- (100) Cu2ZrTe3 surface in C2/m: DFT (PBEsol) work function φ 4.5 eV
- (112) LaNi2GeSb surface in P4/nmm, without spin polarization: r2SCAN meta-GGA work function φ 3.9 eV